Calculated properties

| Formula | Symmetry | System | lab value | Method | Remark | Result |
|---|---|---|---|---|---|---|
| Zr5C3S2(01-12) | R-3m | - | - | DFT (r2SCAN) | - | surface energy σ 1.86 J m⁻² |
| HfZrFe2Ru2Si2(113) | P-4m2 | spin-unpolarized | - | DFT (r2SCAN) | - | surface energy σ 2.54 J m⁻² |
| tantalum mononitride (TaN) | P-6 | - | TaN (hexagonal, P-62m): cohesive energy 7.8 eV per atom (atomization enthalpy at 298 K, thermochemical cycle); TaN (phase not stated): density 13.8 g/cm³ (given as specific gravity) | DFT (r2SCAN) | - | crystal density 14.65 g/cm^3; energy relative to competing phases 29 meV atom⁻¹; cohesive energy 7.70 eV per atom; density of states at the Fermi level 0.06 per eV per atom |
| Ca5V4O15 | P321 | - | - | hybrid DFT (HSE06) | - | computed bandgap energy 2.97 eV |
| InHf4S8(0001) | R-3m | - | - | DFT (r2SCAN) | - | surface energy σ 0.06 J m⁻² |
| NbPt5Si(113) | P4/mmm | - | - | r²SCAN+rVV10 | - | work function 5.23 eV |
| Sb2SeBr4 | P1 | - | - | hybrid DFT (HSE06) | - | computed bandgap energy 2.76 eV |
| LaZr3N5(001) | Cmcm | - | - | DFT (r2SCAN) | - | surface energy σ 1.47 J m⁻² |
| CoWTe4 | Pmn2_1 | - | - | DFT (r2SCAN) | - | K0 27 GPa |
| germanium (Ge) | P2/m | - | - | r²SCAN+rVV10 | - | ΔEf 0.05 eV per atom |
| Mg4CdO5 | C2/m | - | - | DFT (r2SCAN) | - | crystal density 4.77 g/cm^3; energy relative to competing phases 61 meV atom⁻¹; cohesive energy 4.79 eV per atom |
| LaIr2Al9 | P6/mmm | - | - | DFT (r2SCAN) | - | ΔEf -0.59 eV per atom |
| LaBi6SbS12 | P21/m | - | - | r²SCAN+rVV10 | - | average volume per atom 24.9 Å^3/atom |
| Tm6GaSb2 | P-62m | - | - | DFT (r2SCAN) | 4f moments left out; the magnetic order is undecided | magnetic moment per atom 0.50 μB/atom |
| KY2CuSe4(011) | Cmcm | - | - | r²SCAN+rVV10 | - | surface energy σ 0.68 J m⁻² |
| Li8Zn2As2Se3 | R-3m | - | - | hybrid DFT (HSE06) | - | computed smallest direct gap 1.58 eV; computed band-gap energy (incl. SOC) 1.47 eV |
| monoclinic silver(I) telluride | - | - | formation enthalpy -36 kJ/mol (298.15 K) | r²SCAN+rVV10 | - | ΔEf -0.08 eV per atom |
| MgB2C2 | P222_1 | - | - | DFT-PBEsol | - | crystal density 2.46 g/cm^3; energy relative to competing phases 20 meV atom⁻¹ |
| La2Sc3O7 | C2/m | - | - | DFT (r2SCAN) | - | magnetic moment per atom 0.00 μB/atom |
| Y4Bi4AuRhSn6O28 | P2 | - | - | r²SCANh | - | computed band-gap energy (incl. SOC) 1.43 eV; crystal density 7.70 g/cm^3; energy relative to competing phases 31 meV atom⁻¹ |
| Ca10V6O25 | P-6 | (10-10) surface | - | DFT (r2SCAN) | - | surface energy σ 0.72 J m⁻² |
| Pd9Ge2Te6 | Cm | - | - | DFT (r2SCAN) | - | magnetic moment per atom 0.00 μB/atom |
| Mg2GaB(0001) | P-3m1 | slab: large | - | RPBE | - | DFT-RPBE adsorption energy E_ads of Cl -1.58 eV; adsorption energy of OH calculated with the RPBE functional -1.40 eV; RPBE adsorption energy difference ΔE_Cl − ΔE_OH -0.18 eV |
| MnCrHfO7 | R-3 | - | - | r²SCAN+U+rVV10 | - | average volume per atom 12.3 Å^3/atom |